## C₈H₄N₂ (P2₁/c)
r2SCAN+rVV10 results
⟨V_Bader⟩(C): 10.4 Å^3
⟨V_Bader⟩(H): 5.9 Å^3
⟨V_Bader⟩(N): 22.3 Å^3

## AlPd₆Pt (P4/mmm)
r2SCAN meta-GGA results
⟨V_Bader⟩(Pd): 15.7 Å^3
⟨V_Bader⟩(Pt): 16.9 Å^3
⟨V_Bader⟩(Al): 7.1 Å^3

## AgHf₄Te₈ (F4̄3m)
r2SCAN+rVV10 results
⟨V_Bader⟩(Ag): 23.9 Å^3
⟨V_Bader⟩(Hf): 15.3 Å^3
⟨V_Bader⟩(Te): 39.2 Å^3

## Ag₂S₄TiTl₂ (P4₂/mcm)
r2SCAN+rVV10 results
⟨V_Bader⟩(Tl): 30.8 Å^3
⟨V_Bader⟩(Ag): 20.8 Å^3
⟨V_Bader⟩(Ti): 9.5 Å^3
⟨V_Bader⟩(S): 27.4 Å^3

## Sr2Pt8As (Amm2)
r2SCAN meta-GGA results
⟨V_Bader⟩(Sr): 16.9 Å^3
⟨V_Bader⟩(Pt): 20.0 Å^3
⟨V_Bader⟩(As): 15.7 Å^3

## Pd2CuAs (Fm-3m)
r2SCAN meta-GGA results
⟨V_Bader⟩(Pd): 15.5 Å^3
⟨V_Bader⟩(Cu): 11.2 Å^3
⟨V_Bader⟩(As): 15.3 Å^3

## In₆Pd₅Pt (Cmmm)
r2SCAN meta-GGA results
⟨V_Bader⟩(Pd): 18.4 Å^3
⟨V_Bader⟩(Pt): 21.5 Å^3
⟨V_Bader⟩(In): 16.0 Å^3

## HfS2 (R-3m)
r2SCAN+rVV10 results
⟨V_Bader⟩(Hf): 12.0 Å^3
⟨V_Bader⟩(S): 27.9 Å^3